Relaxed structures from a DFT study of these cases:
- a Si vacancy with added 3 H near the interface of SiO2 on 4H-SiC(11-20)
- a Si vacancy near the interface of SiO2 on 4H-SiC(11-20)

They can include metastable forms and reference structures, such as a clean host or a free molecule. Learned potentials proposed many of the starting structures, and made any amorphous part.

A periodic cell (C80H7O57Si105, charge +1), relaxed in r2SCAN:
249
Lattice="10.6618 0 0 0 10.0772 0 0.455 0.5969 26.1351" pbc="T T T"
C 8.105 2.117 0.513
Si 2.805 0.161 0.612
C 2.827 2.082 0.579
C 6.42 9.524 0.606
Si 8.121 0.216 0.702
Si 4.573 5.193 0.708
C 4.553 7.082 0.656
C 10.051 7.226 0.734
Si 6.344 7.628 0.652
C 1.087 9.518 0.749
Si 1.023 2.639 0.761
Si 6.332 2.729 0.757
C 0.935 4.535 0.769
C 6.338 4.6 0.804
Si 9.922 5.358 0.768
Si 1.176 7.674 0.88
Si 9.022 2.734 2.122
Si 0.127 0.177 2.214
Si 5.449 0.155 2.15
C 5.463 2.043 2.249
Si 3.699 2.674 2.174
C 3.686 4.557 2.232
C 7.271 7.113 2.214
Si 3.72 7.718 2.242
Si 9.047 7.776 2.222
C 3.675 9.622 2.19
C 9.015 9.663 2.221
C 0.121 2.061 2.256
C 9.028 4.625 2.254
Si 1.913 5.168 2.276
Si 7.25 5.229 2.293
C 1.984 7.038 2.366
Si 2.802 0.172 3.738
Si 8.128 0.2 3.746
C 2.795 2.064 3.734
C 8.135 2.093 3.711
C 6.357 9.621 3.718
Si 1.014 2.686 3.784
Si 6.352 2.687 3.77
C 1.018 4.567 3.81
C 6.349 4.577 3.803
Si 4.579 5.204 3.769
Si 9.911 5.218 3.788
C 4.612 7.104 3.771
C 9.916 7.12 3.777
Si 1.036 7.725 3.814
Si 6.379 7.737 3.753
C 1.028 9.614 3.759
Si 0.134 0.174 5.298
Si 5.464 0.172 5.273
C 0.129 2.064 5.321
C 5.464 2.064 5.309
Si 3.686 2.688 5.281
Si 9.018 2.698 5.277
C 3.688 4.578 5.311
C 9.018 4.585 5.314
Si 1.915 5.208 5.326
Si 7.243 5.213 5.32
C 1.923 7.104 5.344
C 7.254 7.11 5.305
Si 3.7 7.729 5.3
Si 9.024 7.74 5.304
C 3.689 9.618 5.288
C 9.014 9.63 5.293
Si 2.799 0.173 6.827
Si 8.127 0.178 6.826
C 2.796 2.067 6.83
C 8.127 2.071 6.829
Si 6.349 2.692 6.843
Si 4.578 5.21 6.842
Si 9.911 5.214 6.834
C 4.585 7.105 6.841
C 9.916 7.111 6.848
Si 6.359 7.733 6.833
C 1.021 9.621 6.848
C 6.351 9.621 6.828
Si 1.019 2.692 6.852
C 1.023 4.58 6.866
C 6.352 4.58 6.858
Si 1.03 7.734 6.86
C 5.458 2.068 8.39
C 10.79 2.072 8.406
Si 3.68 2.69 8.366
Si 9.015 2.695 8.368
C 3.685 4.579 8.386
C 9.021 4.583 8.361
Si 1.915 5.213 8.394
Si 7.246 5.213 8.381
C 1.92 7.109 8.401
C 7.252 7.109 8.38
Si 3.697 7.73 8.37
Si 9.025 7.736 8.374
C 3.684 9.618 8.377
C 9.015 9.623 8.375
Si 5.458 10.251 8.367
Si 10.792 10.256 8.383
C 2.789 2.064 9.908
C 8.117 2.065 9.916
Si 1.016 2.699 9.946
Si 6.34 2.693 9.929
C 1.029 4.587 9.95
C 6.349 4.581 9.924
Si 4.585 5.205 9.912
Si 9.913 5.212 9.877
C 4.595 7.099 9.903
C 9.927 7.109 9.92
Si 1.037 7.738 9.929
Si 6.366 7.734 9.907
C 1.014 9.629 9.938
C 6.342 9.621 9.918
Si 2.794 10.249 9.913
Si 8.112 10.254 9.896
C 8.961 4.553 11.334
Si 3.673 2.682 11.432
Si 3.721 7.718 11.431
Si 9.039 7.751 11.431
C 5.45 2.074 11.487
C 10.777 2.099 11.525
Si 8.997 2.685 11.451
C 3.716 4.564 11.462
Si 1.959 5.214 11.469
Si 7.229 5.216 11.454
C 1.943 7.11 11.463
C 7.28 7.114 11.453
C 3.682 9.607 11.46
C 9.003 9.655 11.455
Si 5.448 10.259 11.457
Si 10.783 10.274 11.469
H 9.535 4.965 12.156
C 2.742 2.029 12.932
C 4.657 7.045 12.917
C 8.088 2.066 13.006
Si 6.331 2.702 13.044
C 6.384 4.587 13.04
Si 4.604 5.163 13.018
C 9.973 7.424 13.034
Si 1.142 7.725 13.032
Si 6.391 7.752 12.967
C 0.979 9.64 13.027
C 6.307 9.64 12.998
Si 2.79 10.229 12.998
Si 8.076 10.248 12.991
Si 1.028 2.733 13.079
C 1.241 4.615 13.086
H 0.25 5.063 13.13
H 9.326 5.037 13.677
Si 3.878 7.692 14.421
Si 3.576 2.597 14.464
Si 8.965 2.737 14.474
C 7.26 7.179 14.531
C 3.725 9.534 14.498
C 8.973 9.608 14.492
Si 10.697 10.233 14.543
C 5.37 2.047 14.583
C 10.723 2.062 14.612
C 3.757 4.497 14.622
C 8.964 4.607 14.603
Si 2.053 5.325 14.645
Si 7.246 5.314 14.559
C 2.1 7.215 14.564
Si 9.013 7.723 14.602
Si 5.459 10.233 14.596
H 8.449 9.96 15.392
H 2.884 2.083 15.661
O 0.967 5.058 15.823
O 4.761 7.282 15.763
O 3.06 9.504 15.816
O 5.511 2.7 15.886
O 6.4 5.05 15.923
O 9.726 6.935 15.881
O 0.559 9.462 15.877
O 6.203 9.484 15.856
O 8.465 2.333 15.999
O 0.35 2.432 16.009
Si 4.983 4.278 16.039
Si 10.028 5.317 15.96
Si 6.293 7.838 16.016
Si 1.797 8.418 15.994
Si 9.698 2.799 16.985
O 9.637 4.42 17.264
O 1.666 7.606 17.366
O 4.314 4.585 17.456
O 6.955 7.498 17.451
O 9.703 2.039 18.367
Si 4.541 4.25 19.02
Si 1.741 7.782 18.976
Si 7.169 8.132 18.95
O 8.617 8.874 18.986
O 3.327 8.001 19.222
O 5.856 9.065 19.151
O 4.024 2.766 19.294
O 6.114 4.316 19.355
O 0.641 8.914 19.364
O 3.668 10.397 19.639
Si 9.315 2.096 19.94
O 3.728 5.278 19.93
O 1.397 6.46 19.85
Si 4.407 9.008 19.87
Si 9.845 9.197 20.022
O 7.76 2.439 20.14
O 1.707 2.008 20.248
O 7.193 7.085 20.169
Si 3.292 1.724 20.259
O 9.691 0.647 20.497
Si 6.874 3.684 20.645
O 10.158 3.198 20.755
Si 2.453 5.691 20.826
Si 0.983 2.972 21.327
O 7.743 4.852 21.325
O 1.721 4.402 21.442
O 9.73 8.37 21.393
O 4.613 8.629 21.423
Si 7.176 6.332 21.605
O 5.8 3.233 21.74
O 3.712 1.767 21.815
O 3.016 6.611 22.037
O 5.656 6.33 22.174
Si 4.417 7.351 22.396
Si 5.002 2.197 22.668
O 1.012 2.274 22.797
O 8.112 6.981 22.752
Si 8.992 8.334 22.824
O 5.907 0.913 22.977
O 7.998 9.566 23.126
Si 7.199 0.654 23.913
O 8.082 2.02 23.919
O 4.427 7.884 23.916
O 4.547 2.898 24.038
O 10.047 3.77 24.044
O 10.14 8.268 23.968
Si 0.86 3.121 24.165
O 2.227 4.009 24.338
O 7.593 4.557 24.426
Si 8.647 3.3 24.733
Si 3.644 3.665 25.116
Si 3.967 8.352 25.378
Si 10.308 8.98 25.4
O 6.479 10.47 25.374
O 4.318 5.097 25.525
Si 7.77 5.796 25.49
O 7.45 7.42 25.459
O 0.974 9.955 25.522
O 3.877 9.991 25.477
O 9.154 10.114 25.519
O 0.758 2.447 25.639
H 6.015 2.879 25.733
O 9.38 5.655 25.668
O 2.478 7.743 25.701
H 1.918 5.528 26.033

A periodic cell (C80H7O57Si105, charge +2, net moment 1 μB), relaxed in r2SCAN:
249
Lattice="10.6618 0 0 0 10.0772 0 0.455 0.5969 26.1351" pbc="T T T"
C 8.097 2.124 0.514
Si 2.819 0.194 0.605
C 2.824 2.101 0.577
C 6.421 9.526 0.601
Si 8.116 0.23 0.706
Si 1.016 2.642 0.749
Si 4.565 5.201 0.705
C 4.543 7.091 0.652
C 10.035 7.225 0.741
Si 6.337 7.631 0.652
C 1.076 9.54 0.721
Si 6.322 2.735 0.751
C 0.925 4.54 0.771
C 6.329 4.607 0.8
Si 9.906 5.346 0.775
Si 1.153 7.637 0.892
Si 5.447 0.162 2.149
Si 9.007 2.73 2.122
C 5.456 2.049 2.248
C 0.12 2.053 2.249
Si 3.692 2.683 2.178
C 3.679 4.569 2.232
C 7.261 7.112 2.217
Si 3.72 7.725 2.241
Si 9.028 7.772 2.241
C 3.666 9.627 2.184
C 9.008 9.661 2.225
Si 0.106 0.171 2.258
C 9.021 4.621 2.261
Si 1.902 5.165 2.28
Si 7.236 5.226 2.295
C 1.978 7.051 2.374
Si 2.803 0.178 3.746
C 2.792 2.069 3.735
C 8.13 2.092 3.713
C 6.35 9.621 3.716
Si 8.118 0.203 3.762
Si 1.012 2.685 3.79
Si 6.343 2.69 3.773
C 1.011 4.569 3.812
C 6.343 4.578 3.805
Si 4.57 5.209 3.776
Si 9.9 5.215 3.802
C 4.603 7.108 3.771
C 9.909 7.118 3.781
Si 1.028 7.722 3.834
Si 6.372 7.737 3.762
C 1.026 9.613 3.764
Si 0.127 0.176 5.318
Si 5.461 0.173 5.284
C 0.124 2.065 5.322
C 5.46 2.065 5.31
Si 3.681 2.691 5.289
Si 9.011 2.7 5.285
C 3.683 4.58 5.314
C 9.012 4.585 5.326
Si 1.909 5.207 5.34
Si 7.234 5.213 5.329
C 7.246 7.109 5.308
Si 3.696 7.73 5.309
Si 9.016 7.736 5.32
C 3.685 9.619 5.29
C 9.009 9.628 5.296
C 1.917 7.103 5.351
Si 2.796 0.174 6.838
Si 8.124 0.176 6.843
C 2.792 2.068 6.831
C 8.123 2.07 6.832
Si 6.345 2.692 6.848
C 4.579 7.107 6.844
Si 6.354 7.732 6.844
C 6.348 9.62 6.83
Si 1.015 2.693 6.862
C 1.016 4.58 6.873
C 6.347 4.58 6.862
Si 4.571 5.212 6.852
Si 9.904 5.214 6.857
C 9.909 7.11 6.855
Si 1.024 7.732 6.875
C 1.018 9.621 6.852
C 5.452 2.066 8.39
C 10.786 2.072 8.409
Si 3.675 2.693 8.372
Si 9.011 2.696 8.377
C 3.678 4.58 8.389
C 9.017 4.584 8.389
Si 1.906 5.215 8.409
Si 7.24 5.215 8.39
C 1.913 7.11 8.408
C 7.246 7.108 8.383
Si 3.69 7.731 8.38
Si 9.022 7.731 8.393
C 3.681 9.619 8.38
C 9.014 9.618 8.38
Si 5.457 10.249 8.378
Si 10.789 10.255 8.397
C 2.785 2.066 9.909
C 8.109 2.053 9.908
Si 6.343 2.695 9.921
C 6.339 4.581 9.923
Si 4.575 5.212 9.918
Si 9.91 5.216 9.923
C 4.586 7.104 9.908
C 9.918 7.11 9.936
Si 1.029 7.737 9.944
Si 6.362 7.73 9.918
C 1.013 9.63 9.94
C 6.344 9.618 9.922
Si 2.791 10.249 9.922
Si 8.119 10.247 9.913
Si 1.01 2.702 9.954
C 1.024 4.587 9.962
Si 3.671 2.696 11.427
Si 8.986 2.667 11.438
C 8.944 4.522 11.37
Si 7.225 5.213 11.447
Si 3.704 7.721 11.438
C 5.445 2.071 11.482
C 10.774 2.095 11.528
C 3.705 4.575 11.466
Si 1.939 5.226 11.489
C 1.928 7.117 11.479
C 7.279 7.108 11.453
Si 9.046 7.76 11.467
C 3.684 9.611 11.465
C 9.006 9.643 11.458
Si 5.447 10.253 11.459
Si 10.789 10.27 11.485
H 9.427 4.819 12.296
C 2.765 2.039 12.922
C 4.656 7.055 12.919
C 8.075 2.05 13.008
Si 6.339 2.71 12.998
C 6.374 4.579 13.034
Si 4.604 5.177 13.009
C 9.947 7.268 13.047
Si 6.396 7.743 12.968
Si 1.092 7.776 13.034
C 1.015 9.648 13.027
C 6.316 9.636 12.997
Si 2.782 10.249 12.995
Si 8.095 10.235 13
Si 1.041 2.726 13.077
C 1.244 4.591 13.106
H 9.888 6.187 13.075
H 10.883 4.938 13.205
Si 3.554 2.636 14.441
Si 8.991 2.727 14.448
Si 3.887 7.692 14.43
Si 7.279 5.322 14.519
C 7.265 7.176 14.526
C 3.73 9.563 14.517
C 8.982 9.612 14.509
Si 10.71 10.239 14.533
C 5.373 2.03 14.64
C 10.742 2.055 14.596
C 3.77 4.512 14.622
C 8.964 4.572 14.639
Si 2.055 5.348 14.641
C 2.105 7.241 14.555
Si 9.017 7.763 14.582
Si 5.509 10.202 14.603
H 8.503 10.034 15.4
H 2.9 2.101 15.652
O 0.993 5.095 15.839
O 4.766 7.272 15.77
O 3.077 9.522 15.812
O 5.546 2.687 15.861
O 6.438 5.009 15.892
Si 10.052 5.355 15.936
O 9.728 6.96 15.87
O 0.578 9.492 15.883
O 6.222 9.46 15.871
O 8.472 2.343 15.978
O 0.357 2.468 15.989
Si 4.993 4.311 16.024
Si 6.312 7.811 16.018
Si 1.797 8.434 15.993
Si 9.706 2.829 16.96
O 9.633 4.452 17.234
O 4.339 4.57 17.448
O 1.685 7.621 17.363
O 6.956 7.463 17.459
O 9.701 2.075 18.348
Si 7.177 8.118 18.948
Si 4.554 4.251 19.021
Si 1.748 7.787 18.974
O 8.624 8.858 18.979
O 5.866 9.056 19.145
O 3.333 8 19.232
O 4.031 2.77 19.29
O 6.124 4.325 19.36
O 0.65 8.918 19.364
O 3.687 10.399 19.633
O 1.4 6.462 19.844
Si 9.319 2.108 19.919
O 3.735 5.285 19.917
Si 4.42 9.008 19.866
Si 9.85 9.203 20.007
O 7.764 2.442 20.142
Si 3.296 1.723 20.249
O 1.71 2.005 20.237
O 7.197 7.085 20.18
O 9.694 0.655 20.468
Si 6.882 3.688 20.648
O 10.162 3.204 20.746
Si 2.458 5.694 20.814
Si 0.988 2.976 21.309
O 7.748 4.85 21.341
O 1.734 4.4 21.434
O 9.736 8.39 21.392
O 4.627 8.633 21.422
Si 7.182 6.332 21.613
O 5.803 3.236 21.741
O 3.705 1.773 21.809
O 3.023 6.61 22.03
O 5.665 6.335 22.195
Si 4.42 7.354 22.389
Si 4.995 2.203 22.657
O 1.01 2.284 22.789
O 8.123 6.984 22.759
Si 8.994 8.341 22.814
O 5.894 0.915 22.976
O 8.004 9.569 23.143
Si 7.186 0.659 23.902
O 8.075 2.021 23.923
O 4.409 7.891 23.914
O 4.538 2.9 24.034
O 10.041 3.78 24.049
O 10.146 8.274 23.969
Si 0.857 3.134 24.149
O 2.217 4.029 24.341
O 7.585 4.562 24.426
Si 8.639 3.305 24.725
Si 3.64 3.68 25.101
Si 3.962 8.361 25.371
Si 10.273 8.952 25.409
O 6.478 10.466 25.371
O 4.309 5.11 25.522
Si 7.761 5.802 25.484
O 7.451 7.431 25.462
O 3.857 10.002 25.475
O 9.189 10.141 25.53
O 0.763 2.445 25.625
O 0.973 9.963 25.568
H 6.008 2.88 25.728
O 9.372 5.666 25.669
O 2.457 7.771 25.701
H 1.905 5.527 26.031

A periodic cell (C80H7O57Si105, charge +3), relaxed in r2SCAN:
249
Lattice="10.6618 0 0 0 10.0772 0 0.455 0.5969 26.1351" pbc="T T T"
C 8.091 2.127 0.514
Si 2.803 0.185 0.603
C 2.814 2.097 0.576
Si 6.33 7.627 0.646
C 6.407 9.533 0.593
Si 8.117 0.232 0.702
Si 1.008 2.645 0.744
Si 6.317 2.736 0.747
Si 4.557 5.202 0.698
C 4.537 7.092 0.654
C 10.035 7.231 0.739
C 1.071 9.533 0.737
C 0.919 4.543 0.769
C 6.322 4.607 0.798
Si 9.904 5.358 0.766
Si 1.157 7.661 0.884
Si 9.004 2.736 2.118
Si 0.109 0.18 2.236
Si 5.439 0.165 2.151
C 5.45 2.051 2.248
Si 3.682 2.682 2.169
C 3.673 4.568 2.233
C 7.259 7.118 2.215
Si 3.713 7.725 2.239
Si 9.033 7.778 2.231
C 3.662 9.628 2.187
C 9.003 9.667 2.226
C 0.111 2.063 2.252
C 9.016 4.628 2.259
Si 1.894 5.171 2.274
Si 7.231 5.23 2.287
C 1.975 7.048 2.373
Si 2.798 0.179 3.745
C 2.787 2.07 3.736
C 8.125 2.095 3.714
C 6.347 9.623 3.715
Si 8.118 0.205 3.757
Si 1.004 2.689 3.783
Si 6.339 2.692 3.769
C 1.007 4.571 3.815
C 6.339 4.58 3.805
Si 4.563 5.21 3.77
Si 9.897 5.221 3.795
C 4.6 7.108 3.772
C 9.906 7.121 3.781
Si 1.027 7.726 3.827
Si 6.369 7.738 3.759
C 1.021 9.617 3.761
Si 0.127 0.178 5.313
Si 5.458 0.174 5.284
C 0.121 2.065 5.324
C 5.457 2.065 5.311
Si 3.676 2.693 5.285
Si 9.008 2.702 5.281
C 3.68 4.58 5.315
C 9.009 4.585 5.327
Si 1.905 5.212 5.334
Si 7.232 5.216 5.325
C 7.245 7.11 5.308
Si 3.694 7.731 5.308
Si 9.017 7.739 5.317
C 3.683 9.619 5.292
C 9.008 9.629 5.296
C 1.916 7.105 5.351
Si 2.795 0.174 6.839
Si 8.124 0.176 6.842
C 2.79 2.067 6.833
C 8.122 2.069 6.833
Si 6.345 2.694 6.845
Si 4.57 5.214 6.849
C 4.58 7.107 6.845
Si 6.354 7.733 6.844
C 6.349 9.62 6.83
Si 1.014 2.695 6.858
C 1.016 4.58 6.876
C 6.346 4.58 6.863
Si 9.904 5.217 6.854
C 9.909 7.11 6.855
Si 1.024 7.733 6.874
C 1.017 9.621 6.852
C 5.452 2.064 8.391
C 10.787 2.07 8.41
Si 3.675 2.694 8.369
Si 9.012 2.696 8.373
C 3.679 4.579 8.391
C 9.016 4.582 8.392
Si 1.908 5.217 8.407
Si 7.241 5.216 8.387
C 1.915 7.11 8.408
C 7.247 7.107 8.383
Si 3.691 7.731 8.381
Si 9.024 7.73 8.392
C 3.683 9.618 8.381
C 9.016 9.616 8.38
Si 5.457 10.248 8.378
Si 10.79 10.254 8.396
C 8.111 2.049 9.907
C 2.788 2.065 9.91
Si 6.345 2.695 9.919
C 6.341 4.579 9.926
Si 4.576 5.213 9.917
Si 9.916 5.218 9.923
C 4.588 7.102 9.909
C 9.922 7.108 9.936
Si 1.032 7.736 9.945
Si 6.364 7.73 9.918
C 1.016 9.628 9.941
C 6.346 9.617 9.922
Si 2.793 10.248 9.924
Si 8.121 10.244 9.912
Si 1.013 2.702 9.951
C 1.027 4.586 9.964
Si 3.676 2.694 11.428
Si 8.99 2.665 11.43
C 8.947 4.52 11.374
Si 7.228 5.215 11.447
Si 3.709 7.72 11.441
C 5.45 2.071 11.484
C 10.778 2.092 11.528
C 3.71 4.573 11.471
Si 1.943 5.227 11.49
C 1.931 7.115 11.481
C 7.282 7.108 11.453
Si 9.048 7.757 11.465
C 3.687 9.608 11.466
C 9.01 9.64 11.458
Si 5.451 10.252 11.46
Si 10.792 10.268 11.486
H 9.436 4.815 12.3
C 2.77 2.034 12.927
C 4.66 7.054 12.922
C 8.081 2.049 12.999
Si 6.339 2.706 13.008
C 6.385 4.578 13.036
Si 4.611 5.175 13.016
Si 6.401 7.745 12.969
Si 1.1 7.771 13.04
C 1.017 9.645 13.028
C 6.319 9.636 12.998
Si 2.789 10.244 12.998
Si 8.098 10.234 12.999
Si 1.05 2.724 13.073
C 1.25 4.588 13.112
H 9.89 6.183 13.08
C 9.949 7.266 13.05
H 10.889 4.939 13.211
Si 3.566 2.626 14.449
Si 9.002 2.711 14.43
Si 3.893 7.687 14.436
Si 7.266 5.333 14.525
C 7.271 7.18 14.529
C 3.731 9.558 14.52
C 8.986 9.619 14.511
Si 10.72 10.234 14.537
C 5.375 2.031 14.635
C 10.748 2.054 14.6
C 3.781 4.507 14.627
Si 2.073 5.344 14.646
C 2.11 7.238 14.559
Si 9.02 7.771 14.583
Si 5.51 10.206 14.607
C 8.963 4.559 14.679
H 8.505 10.035 15.405
H 2.9 2.098 15.658
O 1.008 5.092 15.846
O 4.774 7.273 15.773
O 3.082 9.524 15.812
O 5.56 2.689 15.864
O 6.446 5.014 15.901
Si 10.08 5.38 15.949
O 9.741 6.971 15.866
O 0.585 9.491 15.885
O 6.229 9.464 15.87
O 8.462 2.382 15.963
O 0.351 2.476 15.985
Si 5.003 4.298 16.038
Si 6.316 7.816 16.03
Si 1.805 8.433 16.006
Si 9.703 2.841 16.962
O 9.62 4.469 17.222
O 1.685 7.613 17.366
O 4.343 4.573 17.453
O 6.969 7.463 17.459
O 9.688 2.086 18.341
Si 4.555 4.249 19.03
Si 1.751 7.782 18.983
Si 7.181 8.118 18.956
O 8.627 8.862 18.976
O 5.866 9.05 19.139
O 3.336 7.999 19.227
O 4.029 2.767 19.288
O 6.127 4.319 19.358
O 0.651 8.912 19.361
O 3.689 10.397 19.63
O 1.402 6.456 19.847
Si 9.317 2.109 19.923
O 3.738 5.285 19.923
Si 4.421 9.006 19.866
Si 9.852 9.201 20.007
O 7.762 2.437 20.144
Si 3.294 1.719 20.248
O 1.709 2.003 20.233
O 7.206 7.083 20.184
O 9.704 0.657 20.459
O 10.165 3.209 20.736
Si 6.88 3.683 20.651
Si 2.46 5.69 20.822
Si 0.989 2.973 21.308
O 7.748 4.844 21.342
O 1.738 4.395 21.439
O 9.73 8.391 21.391
O 4.63 8.63 21.421
Si 7.185 6.327 21.616
O 5.799 3.231 21.741
O 3.7 1.769 21.809
O 3.024 6.609 22.035
O 5.668 6.333 22.195
Si 4.424 7.352 22.389
Si 4.989 2.2 22.658
O 1 2.28 22.786
O 8.129 6.974 22.764
Si 8.993 8.335 22.814
O 5.887 0.912 22.982
O 7.992 9.557 23.143
Si 7.185 0.653 23.896
O 8.073 2.014 23.928
O 4.417 7.891 23.914
O 4.536 2.9 24.036
O 10.034 3.781 24.043
O 10.144 8.275 23.968
Si 0.848 3.128 24.146
O 2.208 4.024 24.341
O 7.574 4.557 24.426
Si 8.634 3.306 24.717
Si 3.631 3.678 25.096
Si 3.954 8.361 25.365
Si 10.286 8.968 25.399
O 6.474 10.466 25.376
O 4.3 5.108 25.522
Si 7.755 5.803 25.475
O 7.44 7.43 25.459
O 3.859 10.001 25.476
O 9.165 10.128 25.53
O 0.747 2.45 25.627
O 0.964 9.968 25.553
H 6.002 2.869 25.728
O 9.363 5.664 25.668
O 2.459 7.761 25.703
H 1.899 5.534 26.03

A periodic cell (C80H7O57Si105, net moment 1 μB), relaxed in r2SCAN:
249
Lattice="10.6618 0 0 0 10.0772 0 0.455 0.5969 26.1351" pbc="T T T"
C 8.106 2.119 0.516
Si 2.807 0.162 0.615
C 2.828 2.084 0.58
C 6.421 9.525 0.61
Si 8.122 0.217 0.706
Si 4.574 5.194 0.713
C 4.554 7.084 0.655
C 10.052 7.227 0.734
Si 6.346 7.63 0.656
C 1.088 9.52 0.75
Si 1.024 2.641 0.766
Si 6.333 2.73 0.762
C 0.936 4.537 0.772
C 6.34 4.602 0.807
Si 9.923 5.358 0.776
Si 1.177 7.676 0.882
Si 9.023 2.736 2.13
Si 0.128 0.178 2.218
Si 5.45 0.156 2.156
Si 3.7 2.675 2.18
C 3.687 4.559 2.233
C 7.272 7.114 2.215
Si 3.721 7.719 2.245
Si 9.049 7.778 2.227
C 3.677 9.623 2.19
C 9.016 9.665 2.222
C 5.465 2.045 2.251
C 0.122 2.062 2.258
C 9.03 4.627 2.26
Si 1.914 5.169 2.282
Si 7.251 5.23 2.3
C 1.985 7.04 2.366
Si 2.803 0.174 3.743
C 2.796 2.066 3.735
C 8.136 2.095 3.714
C 6.359 9.622 3.719
Si 8.13 0.202 3.752
Si 1.015 2.687 3.79
Si 6.354 2.689 3.777
C 1.019 4.568 3.812
C 6.351 4.579 3.806
Si 4.58 5.206 3.776
Si 9.913 5.22 3.798
C 4.614 7.106 3.77
C 9.917 7.121 3.777
Si 1.038 7.726 3.818
Si 6.381 7.738 3.759
C 1.03 9.616 3.759
Si 0.136 0.175 5.304
Si 5.466 0.173 5.28
C 0.131 2.066 5.322
C 5.466 2.066 5.31
Si 3.687 2.689 5.288
Si 9.019 2.7 5.286
C 3.69 4.58 5.311
C 9.02 4.587 5.322
Si 1.916 5.21 5.334
Si 7.244 5.215 5.329
C 1.924 7.106 5.344
C 7.255 7.111 5.305
Si 3.702 7.73 5.304
Si 9.026 7.741 5.31
C 3.691 9.619 5.287
C 9.015 9.632 5.293
Si 2.8 0.174 6.833
Si 8.13 0.179 6.835
C 2.797 2.068 6.83
C 8.129 2.074 6.832
Si 4.58 5.212 6.85
C 4.586 7.107 6.839
C 9.916 7.113 6.847
Si 6.361 7.734 6.84
C 1.022 9.623 6.847
C 6.353 9.622 6.827
Si 1.02 2.693 6.86
Si 6.351 2.693 6.851
C 1.025 4.581 6.867
C 6.355 4.582 6.861
Si 9.914 5.218 6.851
Si 1.031 7.735 6.866
C 5.46 2.069 8.39
C 10.791 2.073 8.406
Si 3.681 2.691 8.374
Si 9.016 2.698 8.382
C 3.687 4.58 8.385
C 9.025 4.587 8.38
Si 1.914 5.214 8.402
Si 7.249 5.215 8.393
C 1.919 7.11 8.398
C 7.252 7.11 8.378
Si 3.695 7.731 8.374
Si 9.027 7.735 8.382
C 3.685 9.619 8.374
C 9.017 9.623 8.374
Si 5.461 10.251 8.374
Si 10.793 10.255 8.389
C 2.79 2.064 9.906
C 8.117 2.062 9.912
Si 6.346 2.694 9.936
C 1.033 4.585 9.95
C 6.348 4.583 9.923
Si 4.582 5.209 9.919
Si 9.927 5.226 9.922
C 4.59 7.102 9.899
C 9.922 7.116 9.922
Si 1.034 7.737 9.935
Si 6.363 7.733 9.913
C 1.015 9.628 9.933
C 6.345 9.621 9.915
Si 2.794 10.248 9.918
Si 8.12 10.254 9.907
Si 1.015 2.697 9.955
C 8.911 4.504 11.285
Si 3.677 2.683 11.438
C 7.276 7.117 11.447
Si 3.706 7.716 11.432
Si 9.04 7.774 11.445
C 9.001 9.648 11.444
C 5.452 2.07 11.482
C 10.782 2.088 11.521
Si 9.002 2.667 11.471
C 3.714 4.565 11.456
Si 1.955 5.213 11.475
Si 7.225 5.224 11.473
C 1.931 7.107 11.464
C 3.682 9.604 11.455
Si 5.446 10.254 11.457
Si 10.787 10.266 11.479
C 2.759 2.026 12.922
H 9.906 6.175 12.885
C 4.647 7.039 12.907
C 8.081 2.041 13.005
Si 6.332 2.692 13.044
C 6.37 4.577 13.035
Si 4.596 5.161 13.013
C 9.945 7.251 12.998
Si 6.38 7.743 12.963
Si 1.087 7.762 13.018
C 1.01 9.634 13.017
C 6.302 9.632 12.994
Si 2.778 10.234 12.995
Si 8.079 10.228 12.989
Si 1.043 2.708 13.076
C 1.239 4.574 13.069
H 10.877 4.925 13.083
H 9.245 4.835 13.549
Si 3.579 2.594 14.449
Si 3.859 7.686 14.408
Si 8.955 2.689 14.478
Si 7.24 5.3 14.542
C 2.08 7.207 14.542
C 7.252 7.161 14.514
Si 9.007 7.721 14.544
C 3.724 9.526 14.49
C 8.979 9.573 14.48
Si 10.698 10.218 14.521
C 5.366 2.042 14.578
C 10.723 2.038 14.596
C 3.747 4.497 14.613
C 8.941 4.549 14.555
Si 2.033 5.322 14.62
Si 5.451 10.225 14.592
H 8.491 9.974 15.376
H 2.881 2.083 15.645
O 0.954 5.043 15.803
O 9.706 6.913 15.838
O 4.751 7.272 15.751
O 3.052 9.488 15.812
O 6.2 9.47 15.849
O 5.502 2.698 15.889
O 6.4 5.043 15.916
Si 10.012 5.301 15.891
O 0.553 9.457 15.873
O 8.468 2.274 16.008
O 0.353 2.422 16.004
Si 4.978 4.277 16.021
Si 6.289 7.823 15.988
Si 1.783 8.405 15.97
Si 9.702 2.791 16.961
O 9.602 4.415 17.205
O 4.316 4.588 17.448
O 6.936 7.49 17.443
O 1.659 7.601 17.356
O 9.724 2.071 18.372
Si 7.159 8.13 18.929
Si 4.541 4.254 19.005
Si 1.731 7.78 18.957
O 8.607 8.873 18.981
O 3.316 8 19.224
O 5.85 9.068 19.151
O 4.031 2.769 19.295
O 6.111 4.325 19.359
O 0.635 8.911 19.361
O 3.66 10.399 19.638
O 1.392 6.462 19.845
Si 9.319 2.106 19.931
O 3.725 5.275 19.926
Si 4.4 9.009 19.861
Si 9.837 9.201 20.008
O 7.763 2.448 20.14
O 7.185 7.09 20.16
Si 3.294 1.728 20.255
O 1.709 2.017 20.252
O 9.686 0.652 20.484
Si 6.874 3.691 20.642
O 10.154 3.198 20.773
Si 2.45 5.696 20.816
Si 0.985 2.978 21.33
O 7.741 4.86 21.325
O 1.719 4.41 21.445
O 9.726 8.382 21.388
O 4.606 8.636 21.419
Si 7.172 6.341 21.595
O 5.807 3.236 21.744
O 3.716 1.77 21.811
O 3.014 6.614 22.031
O 5.654 6.338 22.171
Si 4.413 7.357 22.39
Si 5.003 2.202 22.667
O 8.107 6.991 22.744
O 1.02 2.28 22.801
Si 8.989 8.342 22.819
O 5.906 0.918 22.982
O 7.997 9.573 23.127
Si 7.199 0.659 23.917
O 8.083 2.025 23.922
O 4.421 7.888 23.912
O 4.543 2.901 24.036
O 10.048 3.771 24.046
O 10.136 8.273 23.966
Si 0.863 3.126 24.168
O 2.228 4.016 24.342
O 7.596 4.561 24.429
Si 8.648 3.303 24.74
Si 3.645 3.667 25.12
Si 3.968 8.353 25.378
Si 10.307 8.98 25.401
O 6.48 10.472 25.376
O 4.322 5.098 25.527
Si 7.771 5.797 25.497
O 7.452 7.422 25.46
O 0.973 9.956 25.521
O 3.876 9.992 25.477
O 9.154 10.116 25.52
O 0.761 2.45 25.641
H 6.018 2.885 25.734
O 9.382 5.655 25.673
O 2.478 7.745 25.7
H 1.918 5.53 26.037
